First-principles data

pre-reactive complex for gas-phase ligand exchange between PtF6 and BCl3 to form PtClF5 and BCl2F, triplet spin state by ωB97X-D3(BJ) -> r_B–F (bond formed during the reaction) 1.42 Å, Mayer bond order of the new B–F bond made by the reaction 0.86